hexagonal Mn3Ge (+1.6% biaxial strain parallel to (0001)) was studied in LDA+SOC, where its average DOS within approximately ±0.2 eV of the Fermi level equals 1.645 states/eV per atom, its largest on-site spin moment equals 2.587 μ_B and its maximum absolute local orbital moment equals 0.016 μ_B. In the lab, unstrained Mn3Ge (hexagonal, P63/mmc) shows an ordered moment of 2 μB (for Mn, neutron diffraction).
Within r2SCAN+rVV10, Y4FeRuNi2 in I4/mmm (-1.5% biaxial strain parallel to (110)) is found to have an average DOS within approximately ±0.2 eV of the Fermi level of 0.382 states/eV per atom, an energy difference ΔE with respect to the unstrained lattice of 5.593 meV atom⁻¹ and a mean in-plane stress (negative in compression) of -3.243 GPa.
Zr3Au in P4/mmm (cell parameters taken from Nb3Au) was studied in HSE06, where its average DOS within approximately ±0.2 eV of the Fermi level equals 0.908 states/eV per atom and its average band velocity magnitude at E_F equals 4.640 10⁵ m/s.
Within HISS+SOC, ScZr3 in P-6m2 is found to have an average DOS within approximately ±0.2 eV of the Fermi level of 0.690 states/eV per atom and an average band velocity magnitude at E_F of 3.472 10⁵ m/s.
Within WC, Sc2SiTe in R-3m (+2% biaxial strain parallel to (10-10), zero out-of-plane strain) is found to have an average DOS within approximately ±0.2 eV of the Fermi level of 0.208 states/eV per atom and an average band velocity magnitude at E_F of 5.264 10⁵ m/s.
HfV4W in F-43m was studied in HSE06, where its average DOS within approximately ±0.2 eV of the Fermi level equals 1.232 states/eV per atom, its elastic stiffness constant C11 equals 127.2 GPa, its elastic stiffness constant C12 equals 251.1 GPa and its elastic stiffness constant C44 equals 27.28 GPa.
TiWSe2Te2 in P3m1 (cell parameters taken from NbWSe2Te2) was studied in r2SCAN+rVV10, where its average DOS within approximately ±0.2 eV of the Fermi level equals 0.239 states/eV per atom.
Ti3RuPd4 in P4/mmm was studied in AM05, where its average DOS within approximately ±0.2 eV of the Fermi level equals 0.573 states/eV per atom.
Within r2SCAN+SOC, RhCu5 in Cmmm (shear strain of +5.4% between the [100] and [001] directions) is found to have an average DOS within approximately ±0.2 eV of the Fermi level of 0.438 states/eV per atom, an energy difference ΔE with respect to the unstrained lattice of 9.554 meV atom⁻¹ and a shear stress τ of 4.589 GPa.
Within r2SCAN, Ta3Al5 in Cmmm is found to have an average DOS within approximately ±0.2 eV of the Fermi level of 0.440 states/eV per atom.
Within LDA, TaRuGe in P-6m2 is found to have an average DOS within approximately ±0.2 eV of the Fermi level of 0.484 states/eV per atom and an average band velocity magnitude at E_F of 5.953 10⁵ m/s.
Within vdW-DF2, HfPdCuGa in F-43m is found to have an average DOS within approximately ±0.2 eV of the Fermi level of 0.419 states/eV per atom, an average band velocity magnitude at E_F of 5.225 10⁵ m/s, a Voigt–Reuss–Hill shear modulus of 9.96 GPa, a VRH Young's modulus of 29.04 GPa, an elastic stiffness constant C11 of 114.0 GPa and an elastic stiffness constant C12 of 113.0 GPa.
Within GFN1-xTB (tight binding), PbSiGe6 in I-4 is found to have an average DOS within approximately ±0.2 eV of the Fermi level of 0.040 states/eV per atom.
Within SCAN, VWSi2C4 in P3m1 (cell parameters taken from NbWSi2C4) is found to have an average DOS within approximately ±0.2 eV of the Fermi level of 0.312 states/eV per atom.
Within r2SCAN, Nb4GePN2 in P-6m2 is found to have an average DOS within approximately ±0.2 eV of the Fermi level of 0.469 states/eV per atom.
AlNb2GaSb2 in P-4m2 was studied in PBEsol, where its average DOS within approximately ±0.2 eV of the Fermi level equals 0.496 states/eV per atom, its Voigt–Reuss–Hill shear modulus equals 79.04 GPa, its VRH Young's modulus equals 196.6 GPa, its elastic stiffness constant C11 equals 190.6 GPa, its elastic stiffness constant C12 equals 112.3 GPa and its elastic stiffness constant C13 equals 81.61 GPa.